Calculated properties

| crystal | symmetry | functional | remark | energy difference ΔE with respect to the P42/mnm ordered configuration [meV per atom] |
|---|---|---|---|---|
| VCr₂O₆ | #65 | DFT (PBE) | doubtful: it includes the strain energy of another functional's geometry | 1.727 |